Calculated properties

[HSE06 on r2SCAN geometries] indium zinc oxide (amorphous, 5 In per 1 Zn), O atom (bonded to 3 In at 2.05 to 2.07 Å), no defects, quench #6 (remark: such values missed their lab check; a learned potential made the glass): ¹⁷O C_Q = 5.44 MHz